Simulation summary

When tetragonal ordered MnGe₀.₅Sn₀.₅ [P4/mmm] is calculated with PBEsol (remark: not the ground state; without LO-TO splitting), the highest-frequency Γ mode without LO–TO splitting is 216 cm-1.

We ran MACE-MPA-0 (machine-learned potential) on hexagonal ZnCdMgTe₃ [P6₃mc] (remark: without LO-TO splitting) and found that its highest-frequency Γ mode without LO–TO splitting is 254 cm-1.

We ran PET-OMat-S (machine-learned potential) on orthorhombic AlPt₄Fe₃ [Pmmm] (remark: without LO-TO splitting) and found that its highest-frequency Γ mode without LO–TO splitting is 282 cm-1.

When Mg2ZnCdO4 [C2/m] is calculated with MACE-MPA-0 (machine-learned potential) (remark: without LO-TO splitting), the highest-frequency Γ mode without LO–TO splitting is 515 cm-1.

We ran PBEsol on tetragonal LaSiBi₂ [P4/mmm] (remark: without LO-TO splitting) and found that its highest-frequency Γ mode without LO–TO splitting is 158 cm-1.

When PdAlSn [R3m] is calculated with PET-OMat-S (machine-learned potential) (remark: without LO-TO splitting), the highest-frequency Γ mode without LO–TO splitting is 277 cm-1.

We ran MACE-MPA-0 (machine-learned potential) on CdGa4Sb4S [R3m] (remark: without LO-TO splitting) and found that its highest-frequency Γ mode without LO–TO splitting is 288 cm-1.

We ran PET-OMAD-S (machine-learned potential) on tetragonal Ga₂CuTe₄ [P4̄2m] (remark: without LO-TO splitting) and found that its highest-frequency Γ mode without LO–TO splitting is 223 cm-1.

When monoclinic C₁₈H₁₂N₂O₂ [C2] is calculated with PET-OMat-S+D3(BJ) (machine-learned potential) (remark: without LO-TO splitting), the highest-frequency Γ mode without LO–TO splitting is 3145 cm-1.

We ran PET-OMAD-S (machine-learned potential) on tetragonal ZnBaSb₂ [P4/nmm] (remark: without LO-TO splitting) and found that its highest-frequency Γ mode without LO–TO splitting is 181 cm-1.

When Ge2N2O [Cmc21] (+2% uniaxial strain along [010], other dimensions held) is calculated with PBEsol (remark: without LO-TO splitting), the highest-frequency Γ mode without LO–TO splitting is 877 cm-1.

When Cr2HgN [Pmmn] is calculated with PBEsol (remark: without LO-TO splitting), the highest-frequency Γ mode without LO–TO splitting is 573 cm-1.

We ran MACE-MPA-0 (machine-learned potential) on cubic GaMoF₆ [Fm3̄m] (remark: without LO-TO splitting) and found that its highest-frequency Γ mode without LO–TO splitting is 645 cm-1.

We ran CHGNet 0.3.0+D3(BJ) (machine-learned potential) on a sheet of K₂O (remark: without LO-TO splitting) and found that its highest-frequency Γ mode without LO–TO splitting is 273 cm-1.

When trigonal Al₅Ag₄Ni [P3m1] is calculated with PET-OMat-S (machine-learned potential) (remark: without LO-TO splitting), the highest-frequency Γ mode without LO–TO splitting is 335 cm-1.

We ran PET-OMAD-S (machine-learned potential) on monoclinic Al₂Se₃S₂ [Cm] (remark: without LO-TO splitting) and found that its highest-frequency Γ mode without LO–TO splitting is 457 cm-1.